First-principles data

NiRu2Al3 [P-3m1] was studied in DFT-PBEsol, where its formation energy equals -0.7 eV/atom.